Calculated properties

r²SCAN run on Zr [P63/mmc], In on Zr's site finished: In site moment, m(In) = 0 Bohr magnetons, defect relaxation volume = -3.5 Å^3, minimum In-Zr distance = 3.17 Å